Computed values

Compound	Symmetry	System	Method	N(E) within ~0.4 eV of EF [states/eV per atom]
Sc6CoRu3Ni2 intermetallic	I4mm	-	DFT (LDA)	0.487
TaNbPt2Pd8 intermetallic	C2/m	under uniaxial strain of +1.5% in the [100] direction	HSEsol+SOC	0.422